DFT results

Within r2SCAN meta-GGA, Mn at the Σ9 (114)[1-10] symmetric tilt grain boundary in fcc Rh (substituting for Rh 1.7 Å from the boundary plane, one solute atom per 1.23 nm²) (remark: this method missed its lab check) is found to have a segregation energy ΔE<sub>seg</sub> from a bulk Rh substitutional site (negative if bound) of -0.08 eV.